crystal & case & functional & remark & ¹¹⁵In quadrupolar coupling constant C_Q [MHz] & asymmetry parameter of the nuclear quadrupole interaction \\
\hline
a-InGaZnO4 (cooling rate 270 K/ps) & In atom (bonded to 4 O at 2.02 to 2.13 Å), defect-free, melt-quenched sample 1 & r2SCAN meta-GGA & such values missed their lab check, which had only other elements; a learned potential made the glass & -202 & 0.64 \\